Calculated properties

crystal & symmetry & theory & E$_{mix}$ (ref. Hg$_2$Zn$_3$SeTe$_4$ and Hg$_2$Zn$_3$STe$_4$, both R3m) [meV/atom] \\
\hline
Hg4Zn6SeSTe8 & Cm & r2SCAN & -0.166 \\